compound	space group	system	functional	result
M'-LuO4Ta	-	Sr_Lu defect, 1-in-4 replacement	DFT (PBEsol)	substitution energy 4.17 eV
CdHg3STe4Zn	Cm, no. 8	-	PET-OMat-S (machine-learned potential)	mean atomic volume 33.2 Å^3/atom
Ta5W4Cu	P4/mmm	(101) surface, 12.6 Å film	DFT (PBEsol)	near-Fermi-level density of states (DOS, window half-width ≈ 0.2 eV) 0.856 states/eV per atom
Cu5ScSn2	P4/mmm, no. 123	neutral Va_Sn defect (12-fold site), 32-atom cell, chemical potentials of the pure elements	PET-OMAD-S (machine-learned potential)	defect formation enthalpy ΔH_f 2.46 eV